DFT results

Calculations on near-interface V_O in a SiO2/Si3N4 stack (1.5 Å from interface 1 in a-SiO2, coordinated by 2 Si) with r²SCAN (remark: one site in one model; one charge is only metastable; includes a wider rearrangement of the stack; not converged with the cell's size; the same calculation in HSE06 missed its lab check) yield an E(+2/0) − EV, with EV of amorphous Si3N4 of -0.62 eV.